DFT results

Crystal; System; Method; Remark; Result
amorphous As2Se3 network; reaction As-Se + HF → As-F + H-Se of one molecule with one As-Se bond, attack on As bonded to 3 Se, cleaving one 2.43 Å bond to Se that bridges 2 As at 88°, site chosen for low product energy; PBE0-D3(BJ) on r2SCAN+rVV10 geometries; a learned potential made the glass; "calculated gap of the cell at Γ (before the molecule comes) 2.62 eV; calculated gap of the cell at Γ (with the molecule beside it, before it reacts) 2.60 eV; calculated gap of the cell at Γ (in the product) 2.60 eV"
aqueous [Cu(C6H4N3)2]⁻; "linear, singlet, ligand bound by 2 ring N; ligand, in any protonation state: benzotriazole"; B3LYP-D4/C-PCM with no outer waters; -; highest harmonic wavenumber 3201 cm-1
hexagonal gallium(III) nitride; boron–vacancy complex (B_Ga–V_N), net magnetization 0 μB (q = +3), 1 μB (q = +2); HISS + one-dimensional multiphonon theory with HSE06 coupling; "one charge is never the lowest (negative U); the repulsion is overstated; such values missed their lab check badly, and real capture can be far faster"; direct multiphonon capture cross-section at 300 K (hole capture at charge +2) 3.6e-20 cm²
hexagonal lanthana; nitrogen–silicon complex (N_O–Si_La), charge 0, at a 4-fold site of O, C1 but nearly Cs symmetry, local vibrational mode: the 4th highest of 5, mainly a stretch of O-Si; r²SCAN; its lab check passed, but had no case like this; "harmonic wavenumber 712 cm-1; harmonic wavenumber (³⁰Si in place of ²⁸Si at the defect's Si) 702 cm-1; harmonic wavenumber (¹⁵N in place of ¹⁴N at the defect's N) 711 cm-1; harmonic wavenumber (¹⁸O in place of ¹⁶O at an O 1.70 Å from the defect's Si) 693 cm-1"